Simulation summary

## niobium digermanide (space group I4/mmm)
DFT-PBEsol results
E$_{form}$: -0.37 eV/atom
lab value: NbGe2 (hexagonal, P6222): formation enthalpy -87.1 kJ/mol (298 K, derived from disproportionation temperature and thermodynamic data)